Simulation summary

We ran TASK on O vacancy near the amorphous HfO2/amorphous Al2O3 interface (layer: amorphous HfO2, distance from interface 2: 0.5 Å, bonded atoms: 1 Al + 3 Hf) (remark: one site in one model; the same calculation in HSE06 missed its lab check) and found that its effective correlation energy U_eff at charge state 0 is 0.62 eV.

We ran r2SCAN on an interstitial O2 molecule in amorphous In-Ga-Zn oxide (In:Ga:Zn = 3:2:1) (at a site beside a void where it rests at charge 0 as a triplet O2 molecule, with O bonded to no metal, and O bonded to no metal) (remark: a learned potential made the glass; not checked against measurements, and a related check on crystals missed; one site in one model; includes a lasting rearrangement of the glass) and found that its correlation energy U including structural relaxation is -0.55 eV.

When hydrogen interstitial close to the amorphous HfO2/amorphous InGa3Zn2O8 interface (4.9 Å from interface 1 in a-InGa3Zn2O8, bonded to 1 O for q = +1 and to 1 Ga + 1 Zn for q = -1) is calculated with r2SCAN (remark: one site in one model; a charge may be bound only by the small cell; its depth differs with its charge; the same calculation in HSE06 missed its lab check), the effective correlation energy U_eff at charge state 0 is -4.01 eV.

When the Ge3≡Ge• center near the Ge(001)/nitrided GeO2 interface (in the germanium, 0.9 Å away from interface 1) is calculated with HISS (remark: one site in one model; the same calculation in HSE06 failed its lab check on Si and SiC), the effective correlation energy U_eff at charge state 0 is 0.62 eV.